First-principles data

- Ag₂AlCu₃ (001) surface [P2/m, No. 10], 13.1 Å film: r2SCAN+SOC calculated energy gap 0.0 eV
- Au₂In₂Sn (101̄0) surface [P3̄m1, No. 164], 11.9 Å film: vdW-DF3-opt2 calculated energy gap 0.0 eV
- CoNiPtSi₃ [Pm, No. 6]: HSE06 calculated energy gap 0.0 eV
- Ge₄MoNb [C2/m, No. 12]: HSE03 calculated energy gap 0.0 eV
- GeHgSe (110) surface [Pmn2₁, No. 31], 16.6 Å film: TASK calculated energy gap 0.6 eV
- MgO₄Sn₃ [C2/m, No. 12], isolated sheet, 1 layer: HSEsol calculated energy gap 3.1 eV
- Al₂CuPd₆ (001) surface [Fmmm, No. 69], 12.1 Å film: r2SCAN calculated energy gap 0.0 eV
- baddeleyite-type titania [P2₁/c, No. 14]: r2SCAN calculated energy gap 2.7 eV; vs observed: TiO2 (anatase, I41/amd): band gap 3.18 eV
- CuInRhZr, slab model of the (110) surface, about 9 Å thick, with Co for the outermost Cu: r2SCAN calculated energy gap 0.0 eV
- marrite (AgAsPbS₃), (001)-oriented surface, 10.8 Å film: HSE06 calculated energy gap 2.4 eV
- F₆PbZn (101̄0) surface [R3̄, No. 148], 7.6 Å film: r2SCAN calculated energy gap 1.2 eV
- Ag₆Au₈Pt (101̄1) surface [R3̄, No. 148], 11.7 Å film: r2SCAN calculated energy gap 0.0 eV